DFT results

Within r²SCAN, monoclinic ordered Zr0.5Ti1.5B (Cm, monoclinic) is found to have an average distance d_avg from Zr to the 3 nearest atoms of 2.508 Å and an average distance d_avg from Ti to the 3 nearest atoms of 2.369 Å.